selenious anhydride (space group #26); DD-r²SCANH; calculated band gap Eg: 6.38 eV
InPd₃Au₂ (space group #187); r²SCAN; product of resistivity and electron mean free path along the c direction: 15.98 10⁻¹⁶ Ω m²